DFT results

We ran DFT (r2SCAN) on the neutral Li vacancy (12-fold site) in Li10N3Br [P-6m2] (28-atom host supercell, chemical potentials taken from the elemental phases) and found that its formation energy is 2.74 eV.

We ran hybrid DFT (HSE06) on Ga at the Hg position (site 1 of 3) in Hg5ZnTe6 [Pmm2] (on 1 of 10 sublattice sites) and found that its calculated gap between filled and empty levels is 0.000 eV.

We ran DFT (r2SCAN) on Sc3Pd7 [P-1] and found that its density of states within about 0.4 eV of the Fermi level is 0.320 states/eV per atom.

When the neutral Te vacancy (site 3 of 3) in Mg2Cd2SeTe3 [R3m] (32-atom host supercell, chemical potentials taken from the elemental phases) is calculated with N12 (remark: doubtful: it includes the strain energy of another functional's geometry), the formation energy is 2.66 eV.

We ran DFT (LDA) on the SnTe5(100) surface [P2/m] (film 5.5 angstroms in thickness) and found that its electron affinity is 5.69 eV.

We ran PET-OMat-S (machine-learned potential) on CsInBr3 [Fm-3m] and found that its formation energy is -1.38 eV per atom.

We ran PET-MAD-S 1.6 (machine-learned potential) on Pd4AuSnAs2 [Immm] (remark: doubtful: the cell and its end members may not have kept one structure) and found that its energy of mixing from Au5SnAs2 and Pd5SnAs2 in the Immm structure is -0.958 meV/atom.

When MnBeTe2 [Cm] is calculated with hybrid DFT (HSE06) (remark: not the ground state), the density is 4.885 g/cm³, the mean distance to the nearest neighbour is 2.526 Å, the lattice constant a is 7.318 Å, the lattice constant b is 12.86 Å, the lattice constant c is 7.253 Å and the β of the conventional cell is 107.5 °.

When the VRu3Si2(110) surface [P4/mmm] (film 8.2 angstroms in thickness) is calculated with DFT (r2SCAN) (remark: doubtful), the largest spin moment on one atom is 0.774 μB.

When the neutral Na vacancy in Fr2NaAsBr6 [Fm-3m] (40-atom host supercell, chemical potentials taken from the elemental phases) is calculated with hybrid DFT (HSE06) (remark: doubtful: it includes the strain energy of another functional's geometry), the formation energy is 3.79 eV.

We ran mTASK on TiBi2 [Fddd] and found that its calculated band gap is 0.00 eV.

We ran DFT (r2SCAN) on the AuGa(110) surface [Pnma] (film 9.3 angstroms in thickness) (remark: doubtful) and found that its density of states within about 0.2 eV of the Fermi level is 0.273 states/eV per atom.